Computed values

formula & system & functional & remark & result \\
\hline
a free-standing (112) film of 8 cation layers cut from tetragonal (P42/nmc) HfO2 & indexed on a 3.6 × 3.6 × 5.2 Å cell, at +3% biaxial strain, bare & PBEsol on r2SCAN+rVV10 geometries & not checked against measurements & energy of the equally strained parent crystal relative to the unstrained bulk monoclinic (P21/c) phase 178.5 meV per cation \\
zinc-blende indium phosphide & Sr-for-In substitution (Sr_{In}), each chemical potential set to the energy per atom of the pure element & rev-vdW-DF2 with HSE06 band edges & not checked against measurements & midgap formation energy 0.18 eV; favoured charge state with the Fermi energy at the middle of the band gap -1 e \\